Calculated properties

otherwise passivated Si(001)-(2×1):Cl surface, reaction B(CH3)3(g) → B(CH3)2* + CH3* (dissociative adsorption) at the two atoms of one dimer (bare Si and bare Si), slab area 2.36 nm² per cell by r2SCAN+rVV10 → product bond length r(B–Si) for the newly formed bond 2.05 Å, product bond length r(C–Si) for the newly formed bond 1.88 Å